Computed values

crystal; space group; case; theory; remark; result
HfZrS3Te; Pm; sheet, 2 layers; HSE06+D3; -; "mean distance to the nearest neighbour 2.583 Å; height between the outermost atoms 9.850 Å; mean spacing of the layers 6.463 Å"
(100) ordered In₀.₈Al₀.₂N surface; I4̄m2; 6.9-Å-thick slab; DFT (r2SCAN); doubtful: the cells may differ in a second way, such as a distortion that only some of them made, so their differences needn't come from the stated change; electron affinity 4.55 eV